DFT-r2SCAN run on NiMnS2 (P63mc) finished: volumetric mass density = 4.78 g/cm³, E_compound − E_competing phases = 27 meV per atom, cohesive energy (E_coh) = 4.22 eV/atom
r²SCAN+rVV10 run on CsTlTe2 (I-4m2) finished: volumetric mass density = 6.04 g/cm³, E_compound − E_competing phases = 59 meV per atom, cohesive energy (E_coh) = 2.68 eV/atom